{"compound": "parallel bilayer ZnCl₂ (CdI₂ prototype) in the eclipsed AA stacking AbC AbC", "system": "site order: bottom to top, uppercase = anion", "method": "r2SCAN+rVV10", "remark": "rough, as the fitted sliding curve is poor", "rigid-layer shear (C) mode frequency [cm⁻¹]": 17.4}
{"compound": "a bilayer of α-In2Se3-type Ga2Te3 (fourfold side down) on α-In2Se3-type Ga2Te3 (fourfold side up) in AcBbA BaAcB stacking", "system": "sites lettered from the bottom, anions in capitals", "method": "rev-vdW-DF2", "remark": "not checked against measurements; rough, as the gap is nearly or fully closed; a layer's own planes slip at some shifts, so it may keep its form only by symmetry", "rigid-layer shear (C) mode frequency [cm⁻¹]": 10.4, "rigid-layer breathing mode frequency [cm⁻¹]": 19.2}
{"compound": "a bilayer of H-MoSeTe (Te-Mo-Se from the bottom) on H-MoSeTe (Se-Mo-Te from the bottom) in AbA CbC stacking", "system": "sites lettered from the bottom, anions in capitals", "method": "rev-vdW-DF2", "remark": "not checked against measurements", "rigid-layer shear (C) mode frequency [cm⁻¹]": 7.3, "rigid-layer breathing mode frequency [cm⁻¹]": 23.6}